DFT results

amorphous HfO₂ with 6.7×10¹⁴ OH/cm², reaction C7H18NO3Si* + H* → C7H19NO3Si at a full inhibitor layer of (3-aminopropyl)triethoxysilane (bound by APTES + H* → SiC7H18NO2* + C2H6O; 1.7 per nm²), 1.19 nm² cell by transition-state theory on optB88-vdW//r²SCAN+rVV10 (remark: r2SCAN+rVV10 missed its lab check on layers' densities and losses; one patch of a glass that a learned potential made; the reference surface relaxed to a lower form) => forward Arrhenius activation energy at 250 °C 1.15 eV, log10 of the forward rate coefficient in s⁻¹ at 250 °C 2.1, log10(k_rev/s⁻¹) at 250 °C 12.3, E_a,des of the gaseous product at 250 °C (Arrhenius) 2.90 eV, log10 k_des (k_des in s⁻¹) for the gaseous product at 250 °C -5.6
pristine W(110), reaction Hf(NMe2)4 → C8H23HfN4* + H* (by C-H scission; Hf(NMe2)4 = tetrakis(dimethylamido)hafnium) at a full inhibitor layer of phenol (bound by phenol → C6H5O* + ½ H2; 2.7 per nm²), less one molecule per cell,, 1.48 nm² cell, gas at 10 Pa by transition-state theory on optB88-vdW//r²SCAN+rVV10 (remark: not checked against measurements; an unconfirmed saddle; with estimated vibrations) => log10(k_rev/s⁻¹) at 250 °C 4.0, decadic logarithm of the reaction probability per incident molecule at 250 °C -5.6
pristine Ru(0001), reaction Ru(EtCp)2 → C14H17Ru* + H* (by C-H scission; Ru(EtCp)2 = bis(ethylcyclopentadienyl)ruthenium) at a full inhibitor layer of 1-octanethiol (bound by OctSH → C8H17S* + ½ H2; 5.7 per nm²), less one molecule per cell,, 1.57 nm² cell by rev-vdW-DF2//r²SCAN+rVV10 (remark: not checked against measurements; the reference layer relaxed to a lower form) => E(adsorbed products) − E(separated reactants) 0.98 eV
amorphous Al₂O₃ with 7.2×10¹⁴ OH/cm², reaction MoF6 → MoF5* + F* at a full inhibitor layer of butylphosphonic acid (bound by BuPO3H2 + OH* → PC4H10O3* + H2O; 5.4 per nm²), less one molecule per cell,, 1.11 nm² cell by r²SCAN+rVV10 (remark: not checked against measurements; a higher saddle may lie on the way; an unconfirmed saddle; one patch of a glass that a learned potential made; the reference layer relaxed to a lower form; the slab has a lower form) => change in transition-state energy due to the inhibitor (inhibited − uninhibited, most favorable site on each) 1.02 eV